{"formula": "diamond cubic silicon", "case": "Mn_Si, charge -1, spin 2, about Cs symmetry, nucleus: Si with 4 Si at 2.33 to 2.36 Å, 3.94 Å from the atom with the most spin", "xc": "PBEsol on HSE06 geometries", "remark": "may be spin-contaminated", "spin density integrated over the atom's Voronoi cell [electrons]": 0.018}